Simulation summary

1. Sr₃Ag₂Fe₂O₅S₂ (space group I4/mmm, tetragonal), Vac_{Fe} (q = 0) center, 28 atoms per supercell: HSE06 hybrid DFT (remark: not the ground state) net spin moment of the cell 12.04 μB, largest spin moment on one atom 3.895 μB
2. stannite-type Cu₂HgSiTe₄, W_{Hg} center, site fraction 1/4: r2SCAN+D3(BJ)-ATM (remark: doubtful: the moment doesn't fit the electron count, so bands are partly filled on this k-mesh) net spin moment of the cell 1.852 μB, largest spin moment on one atom 1.086 μB
3. K4CdCl6 (space group R-3c), neutral Cd-on-K antisite (8-fold site), 44-atom cell: DFT-LDA net spin moment of the cell 1 μB, largest spin moment on one atom 0.552 μB
4. dibarium titanate (Ba₂TiO₄) (space group P2₁/c, monoclinic), Cs_{Ba} center (6-fold site), site fraction 1/8: TASK net spin moment of the cell 1 μB, largest spin moment on one atom 0.451 μB
5. potassium metaantimonate (KSbO₃) (space group Fd-3m, cubic), Ti_{Sb} center, site fraction 1/8: DFT (PBEsol) net spin moment of the cell 1 μB, largest spin moment on one atom 0.112 μB
6. weberite Na₂NiGaF₇, Cd_{Na} center (site 1 of 2), site fraction 1/8: N12 (remark: not the ground state; doubtful: the moment doesn't fit the electron count, so bands are partly filled on this k-mesh) net spin moment of the cell 7.549 μB, largest spin moment on one atom 1.603 μB
7. Na₃InP₂O₈ (space group C2/m, monoclinic), Ge_{P} center, site fraction 1/8: r2SCAN+D3(BJ)-ATM net spin moment of the cell 1 μB, largest spin moment on one atom 0.657 μB
8. uranium dinitride (UN₂) (space group Fm-3m, cubic), O_{N} center, site fraction 1/32: BEEF-vdW (remark: doubtful: the moment doesn't fit the electron count, so bands are partly filled on this k-mesh) net spin moment of the cell 0.810 μB, largest spin moment on one atom 0.071 μB
9. WAlO₄ (space group C2/m, monoclinic), Ge_{Al} center, site fraction 1/6: DFT-LDA (remark: doubtful: the run may have ended in a false, metastable or unconverged electronic or spin state) net spin moment of the cell 0.001 μB, largest spin moment on one atom 0.000 μB
10. Ba₂SrCl₆ (space group Immm, orthorhombic), La_{Sr} center, site fraction 1/4: AM05 net spin moment of the cell 1 μB, largest spin moment on one atom 0.721 μB
11. FrLuO₂ (space group P6₃/mmc, hexagonal), Vac_{Lu} (q = 0) center, 32 atoms per supercell: r2SCAN meta-GGA (remark: doubtful: the cell's symmetry or starting geometry may have kept it from a lower structure) net spin moment of the cell 2.983 μB, largest spin moment on one atom 0.399 μB
12. ScInS₃ (space group Cc, monoclinic), Cl_{S} center (next to 2 In and 1 Sc), site fraction 1/18: DFT-LDA (remark: doubtful) net spin moment of the cell 0.000 μB, largest spin moment on one atom 0.000 μB
13. MgZn2WN4 (space group I-42m), Sb substituting for Mg, 1 in 5: r2SCAN meta-GGA net spin moment of the cell 1 μB, largest spin moment on one atom 0.168 μB
14. lithium iodate (LiIO₃) (space group P3, trigonal), Cd_{Li} center, site fraction 1/6: DFT (PBEsol) (remark: doubtful: the moment doesn't fit the electron count, so bands are partly filled on this k-mesh) net spin moment of the cell 0.844 μB, largest spin moment on one atom 0.051 μB
15. KSrBr₃ (space group R-3, rhombohedral), Se_{Br} center, 16.7% Se substitution: DFT (PBEsol) net spin moment of the cell 1 μB, largest spin moment on one atom 0.730 μB
16. strontium dialuminate (SrAl₄O₇) (space group C2/c, monoclinic), K_{Sr} center, site fraction 1/4: TASK net spin moment of the cell 0.997 μB, largest spin moment on one atom 0.431 μB
17. SrSnO3 (space group Imma), P substituting for O (4-fold site), 4.17% P: r2SCAN meta-GGA net spin moment of the cell 1 μB, largest spin moment on one atom 0.464 μB
18. IrCoGa₂ (space group Fm-3m, cubic), Fe_{Ir} center, site fraction 1/8: BEEF-vdW (remark: doubtful) net spin moment of the cell 0.608 μB
19. wurtsalt ZnZrN₂, Ge_{N} center (6-fold site), site fraction 1/18: r2SCAN+D3(BJ) net spin moment of the cell 1 μB, largest spin moment on one atom 0.256 μB
20. Ga6PAs2Sb3 (space group P3m1), neutral H interstitial, 36-atom cell: HISS (remark: doubtful) net spin moment of the cell 0.500 μB, largest spin moment on one atom 0.039 μB
21. InGa₂B₂As₅ (space group Cm, monoclinic), Vac_{As} (q = 0) center (site 1 of 5), 30 atoms per supercell: r2SCAN meta-GGA net spin moment of the cell 1 μB
22. Ba3W2O9 (space group R-3c), Re substituting for W, 1 in 4: AK13 net spin moment of the cell 1 μB, largest spin moment on one atom 0.769 μB
23. Mn₂CoAl (space group F-43m, cubic), Cd_{Al} center, site fraction 1/8: r2SCAN meta-GGA (remark: doubtful: the run may have ended in a false, metastable or unconverged electronic or spin state) net spin moment of the cell 63 μB, largest spin moment on one atom 3.665 μB
24. PbC₂N₂S₂ (space group C2/c, monoclinic), Vac_{C} (q = 0) center, 28 atoms per supercell: r2SCAN meta-GGA net spin moment of the cell 2 μB, largest spin moment on one atom 0.573 μB
25. beta-magnesium molybdate, Cr_{Mg} center (site 1 of 2), site fraction 1/4: r2SCAN meta-GGA net spin moment of the cell 4 μB, largest spin moment on one atom 3.104 μB
26. MgAu₂F₈ (space group C2/m, monoclinic), O_{F} center (site 1 of 3), site fraction 1/24: r2SCAN+D4 net spin moment of the cell 1 μB, largest spin moment on one atom 0.776 μB
27. Ba₃Rh₂BiO₉ (space group P-3m1, trigonal), Vac_{Ba} (q = 0) center (site 2 of 2), 30 atoms per supercell: r2SCAN+rVV10 (remark: doubtful: the moment doesn't fit the electron count, so bands are partly filled on this k-mesh) net spin moment of the cell 7.873 μB, largest spin moment on one atom 1.028 μB
28. Ag₂PbMnCl₆ (space group R-3, rhombohedral), Clᵢ (q = 0) center, 30 atoms per supercell: DFT (PBEsol) net spin moment of the cell 14 μB, largest spin moment on one atom 4.389 μB
29. Mg₂Cd₂Se₃Te (space group Cm, monoclinic), Cu_{Cd} center (next to 4 Se), site fraction 1/8: DFT (PBEsol) (remark: doubtful: it relaxed to a cell whose proportions differ from the given one's by over 8%) net spin moment of the cell 0.308 μB, largest spin moment on one atom 0.098 μB
30. w-boron nitride, Cl_{N} center, 4.17% Cl substitution: SCAN+rVV10 (remark: doubtful: the moment doesn't fit the electron count, so bands are partly filled on this k-mesh) net spin moment of the cell 1.75 μB, largest spin moment on one atom 0.183 μB
31. YNi₃ (space group C2/m, monoclinic), Ta_{Y} center (16-fold site), site fraction 1/9: r2SCAN meta-GGA (remark: doubtful: two programs disagree under PBEsol) net spin moment of the cell 5.059 μB
32. GaAlPSb (space group P2/m, monoclinic), Ga_{P} (q = 0) center, 32 atoms per supercell: optB88-vdW (remark: doubtful) net spin moment of the cell 0.184 μB, largest spin moment on one atom 0.020 μB